When the point defect Ti_i in cristobalite-like germanium(IV) selenide [I-42d, no. 122] is calculated with r²SCAN+rVV10 (remark: this charge state isn't settled), the d_min(Ti–Se), q = +1 is 2.56 Å.